First-principles data

(110) InRh3Mg2 surface (P4/mmm, No. 123), 6.6 Å thin film; r²SCAN; DOS within ~0.2 eV of EF 0.648 states/eV per atom
Pt4PdFe4 (I4/mmm, No. 139); EAM (force field); volume per atom 13 Å³ per atom
Sn4TaSe10 (P-3m1, No. 164), neutral Sn vacancy (site 2 of 2), 45 atoms per supercell; r2SCAN+D3(BJ) (remark: doubtful: the cells may differ in a second way, such as a distortion that only some of them made, so their differences needn't come from the stated change); DOS within ~0.4 eV of EF 0.167 states/eV per atom
GaFeMn (I4mm, No. 107); PET-OMat-S (machine-learned potential); lowest optical phonon frequency at Γ (imaginary shown as negative) 162.8 1/cm